InGaZnO₄ with an amorphous structure, O atom (bonded to 2 In and 1 Zn; 3.33 Å from the defect) at interstitial H (charge -1; as H on metal; nearest metals In at 1.7 Å, Ga at 2.4 Å, In at 2.6 Å, In at 3.1 Å and In at 3.2 Å) / r²SCAN (remark: not checked against measurements; a learned potential made the glass; usually not the lowest form at this charge; without the cell's charged background, about 0.2 eV higher per unit of positive charge; with the core hole its sign may differ) / O 1s binding energy shift without final-state effects, relative to the O average in the defect-free film: -0.45 eV / change in the atom's initial-state O 1s binding energy on introducing the defect: 0.10 eV